First-principles data

Calculations on the point defect Hg_In in AuBaInZn (space group R3m) (1/8 substitution) with PET-OMat-S (machine-learned potential) yield a substitution energy of -0.01 eV. Calculations on the point defect O_N in C6Cd2N6Os (space group P-31m) (1/18 substitution) with SevenNet-l3i5+D3(BJ) (machine-learned potential) yield a substitution energy of -1.65 eV. With MACE-MPA-0 (machine-learned potential), we obtain for the point defect Ru_Sn in stannite-type Cu2HgSnTe4 (1/4 substitution) a substitution energy of 1.51 eV. With DFT (PBEsol), we obtain for the point defect S_Cl in K2MnCl6 (potassium hexachloromanganate(IV)) (space group Fm-3m) (1/24 substitution) a substitution energy of 2.39 eV. With TM, we obtain for the point defect Cl_P in PScSr (space group P4/nmm) (1/8 substitution) (remark: doubtful: it includes the strain energy of another functional's geometry) a substitution energy of 0.55 eV. Calculations on the point defect S_O (4-fold site) in BiNaO6Zr2 (space group R3) (1/18 substitution) with DFT (PBEsol) yield a substitution energy of 2.84 eV. Calculations on Ag substituting for Rh in RhP3 (space group Im-3) (1 in 8) with DFT-LDA (remark: doubtful: it includes the strain energy of another functional's geometry) yield a substitution energy of 3.90 eV. Calculations on Pt substituting for Ga in chalcopyrite CuGaTe2 (space group I-42d) (1 in 8) with DFT (PBEsol) (remark: doubtful) yield a substitution energy of 1.00 eV. Calculations on the point defect Te_Br in LiBr (lithium bromide) (space group P42/mnm) (1/16 substitution) with PBEsol+D3(BJ) (remark: doubtful: it includes the strain energy of another functional's geometry) yield a substitution energy of 3.80 eV. With r2SCAN meta-GGA, we obtain for the point defect Sb_P (next to 3 Al and 1 In) in AlAs4In5P2 (space group P3m1) (1/8 substitution) a substitution energy of 0.35 eV. With r2SCAN meta-GGA, we obtain for the point defect In_Cd in CdS4Yb2 (space group I41/amd) (1/4 substitution) a substitution energy of -1.07 eV. Calculations on Bi substituting for As in BaPtAs2O8 (space group C2/m) (1 in 6) with DFT-LDA (remark: doubtful: it includes the strain energy of another functional's geometry) yield a substitution energy of 2.56 eV. With BEEF-vdW, we obtain for As substituting for O (site 5 of 5) in Ba2NiTe4O10Cl2 (space group P-1) (1 in 20) (remark: doubtful: it includes the strain energy of another functional's geometry) a substitution energy of 4.31 eV. Calculations on the point defect Pb_In in Ag7In (space group Fm-3m) (1/4 substitution) with DFT (PBEsol) (remark: doubtful) yield a substitution energy of 0.81 eV. With DFT-LDA, we obtain for the point defect Zn_Mg in Mg2Pt3Ta (space group P4/mmm) (1/8 substitution) a substitution energy of 0.42 eV. Calculations on the point defect Si_Sb in A15 SbV3 (space group Pm-3n) (1/8 substitution) with r2SCAN-L yield a substitution energy of -0.83 eV. With DFT (PBEsol), we obtain for the point defect Bi_Zr in ordered Hf0.75Zr0.25O2 (space group I-42m) (1/5 substitution) a substitution energy of 8.12 eV. With OFR2, we obtain for the point defect Cl_Se in CaLa2Se4 (space group I-42d) (1/16 substitution) (remark: doubtful: it includes the strain energy of another functional's geometry) a substitution energy of 0.32 eV. With HSE06 hybrid DFT, we obtain for the point defect Ta_Sc in Sc2Se (space group P63/mmc) (1/16 substitution) (remark: doubtful: the cells may differ in a second way, such as a distortion that only some of them made, so their differences needn't come from the stated change) a substitution energy of 1.07 eV. With HSE06 hybrid DFT, we obtain for the point defect Al_Cd (next to 2 S and 2 Se) in Cd5S4Se2Zn (space group Pmm2) (1/20 substitution) a substitution energy of 0.29 eV. Calculations on the point defect Bi_Te (site 1 of 6) in HgTe3Zn2 (space group Cm) (1/18 substitution) with SCAN+rVV10 (remark: doubtful: it includes the strain energy of another functional's geometry) yield a substitution energy of 1.41 eV. With revTPSS, we obtain for the point defect Au_Pd in NbPdRh2 (space group P4/mmm) (1/8 substitution) (remark: doubtful: it includes the strain energy of another functional's geometry) a substitution energy of 0.41 eV. With r2SCAN+D3(BJ), we obtain for the point defect Bi_S (site 2 of 3) in MoS3SeV (space group Pmm2) (1/12 substitution) a substitution energy of 2.11 eV. With HSE06 hybrid DFT, we obtain for the point defect C_B in B2Li2S5 (space group Cmcm) (1/8 substitution) a substitution energy of 3.37 eV. Calculations on the point defect Co_Nb in Nb2O5 (niobium pentoxide) (space group P-1) (1/8 substitution) with DFT (PBEsol) (remark: doubtful: it relaxed to a cell whose proportions differ from the given one's by over 8%) yield a substitution energy of 8.88 eV. Calculations on the point defect S_N (site 3 of 6) in AsIn7N6 (space group P1) (1/12 substitution) with MACE-MPA-0 (machine-learned potential) yield a substitution energy of -0.62 eV. With r2SCAN meta-GGA, we obtain for the point defect Mo_Nb (site 5 of 5) in ordered NbAs0.5P0.5 (space group C2) (1/16 substitution) a substitution energy of 1.08 eV. Calculations on the point defect Zn_In (site 1 of 2) in Al4In2N3P3 (space group P1) (1/4 substitution) with r2SCAN+SOC (remark: doubtful: it includes the strain energy of another functional's geometry) yield a substitution energy of -1.28 eV. With r2SCAN+D3(BJ), we obtain for the point defect In_Bi in BiPt2Se3 (space group R-3m) (1/4 substitution) a substitution energy of -0.68 eV. With PET-OMat-S (machine-learned potential), we obtain for the point defect W_Pt (site 2 of 2) in FePt3 (space group P4/mmm) (1/24 substitution) a substitution energy of -0.10 eV. Calculations on the point defect Ni_Mn in FeHf2Mn3 (space group R-3m) (1/12 substitution) with DFT (PBEsol) yield a substitution energy of 0.03 eV. With DFT (PBEsol), we obtain for the point defect Sc_Nb in Au2Nb (space group P6/mmm) (1/9 substitution) (remark: doubtful) a substitution energy of -1.68 eV.